Simulation summary

Q: What does r2SCAN+rVV10 give for the reaction C4H9S* → C4H8 + S* + H* at a full inhibitor layer of butanethiol (bound by BuSH + OH* → C4H9S* + H2O; 3.3 per nm²) on amorphous HfO2 surface bearing 6.7 OH groups per nm² (1.19 nm² of surface per supercell) (remark: one patch of a glass that a learned potential made)?
A: The length of the H-O bond created by the reaction, measured in the product is 0.97 Å.